DFT results

Calculations on CaIrInSn (Cmc2<sub>1</sub>) (under 2 GPa) with PBEsol yield a DOS near E<sub>F</sub> (about ±0.2 eV) of 0.455 states/eV per atom.
Calculations on Fe<sub>6</sub>InGaB (P-6) (non-spin-polarized) with PBEsol yield a DOS near E<sub>F</sub> (about ±0.2 eV) of 1.910 states/eV per atom and an E − E<sub>FM</sub> (reference started ferromagnetic) of 321.2 meV per Fe atom.
With PBEsol, we obtain for a 2D sheet of ZrSnSe<sub>4</sub> (-0.5% in-plane biaxial strain) a DOS near E<sub>F</sub> (about ±0.2 eV) of 0.204 states/eV per atom, an elastic strain energy of 0.531 meV/atom and a mean in-plane 2D stress (positive = tensile) of -0.379 N/m.
With MS-B86bl, we obtain for ZnNi<sub>5</sub> (P-62m) a DOS near E<sub>F</sub> (about ±0.2 eV) of 1.168 states/eV per atom, a spin polarisation of the electronic states near the Fermi level of -64.20 % and a maximum spin magnetic moment on a single atom of 0.556 Bohr magnetons.
With r²SCAN, we obtain for TiMo<sub>2</sub>SiN<sub>2</sub> (P4mm) a DOS near E<sub>F</sub> (about ±0.2 eV) of 0.840 states/eV per atom.
With vdW-DF-cx, we obtain for Al<sub>5</sub>N<sub>3</sub>Sb<sub>2</sub> (I4/mmm) (remark: doubtful) a DOS near E<sub>F</sub> (about ±0.2 eV) of 0.365 states/eV per atom.
With LDA, we obtain for CaMgCu<sub>2</sub>As<sub>2</sub> (P-3m1) (cell parameters taken from CaMgCu<sub>2</sub>P<sub>2</sub>) a DOS near E<sub>F</sub> (about ±0.2 eV) of 0.085 states/eV per atom.
Calculations on Y<sub>2</sub>FeAu (P4/mmm) (-1.5% isotropic strain within the (001) plane) with r²SCAN (remark: doubtful) yield a DOS near E<sub>F</sub> (about ±0.2 eV) of 0.866 states/eV per atom, an average electron speed at the Fermi level of 3.850 10⁵ m/s, a maximum spin magnetic moment on a single atom of 2.629 Bohr magnetons, an elastic strain energy of 4.297 meV/atom and a direction-averaged in-plane stress σ<sub>ip</sub> (positive for tension) of -1.935 GPa.